Simulation summary

We ran DFT-LDA on cubic Ta6InBi [Pm-3, no. 200] (remark: doubtful: it includes the strain energy of another functional's geometry) and found that its ΔEf is 0.15 eV per atom.
When monoclinic CdZrSi2O7 [C2, no. 5] is calculated with DFT (PBEsol), the ΔEf is -2.69 eV per atom.